Crystal  Symmetry  Functional  Result
TaTeO5  P1  r2SCAN  electron-polaron mass m_pol 1.8 m0
IrV3O9  C2/c  r2SCAN+U  electron-polaron mass m_pol 3.8 m0
neodymium orthoborate  Pnma  r2SCAN  electron-polaron mass m_pol 7.0 m0
SrLaCuSe3  Cmcm  r2SCAN+rVV10 and r2SCAN  electron-polaron mass m_pol 1.0 m0; hole polaron effective mass 1.9 m0
CaSb2O4  C2/m  r2SCAN+rVV10 and r2SCAN  electron-polaron mass m_pol 1.9 m0; hole polaron effective mass 3.2 m0
BaSb2O4  C2/m  r2SCAN+rVV10 and r2SCAN  electron-polaron mass m_pol 5.2 m0
weberite-type Dy3TaO7  C222_1  r2SCAN  electron-polaron mass m_pol 3.8 m0
C5H4O4  Cmcm  r2SCAN+rVV10 and r2SCAN  electron-polaron mass m_pol 12 m0; hole polaron effective mass 9.9 m0
ordered Hf0.75Zr0.25O2  P1  r2SCAN  electron-polaron mass m_pol 6.1 m0; hole polaron effective mass 5.5 m0
rhombohedral boron carbide  R-3m  r2SCAN  electron-polaron mass m_pol 1.5 m0; hole polaron effective mass 0.83 m0
half-Heusler HoNiSb  -  r2SCAN  electron-polaron mass m_pol 0.71 m0
Sb2TeS2  C2/m  r2SCAN+rVV10 and r2SCAN  electron-polaron mass m_pol 0.59 m0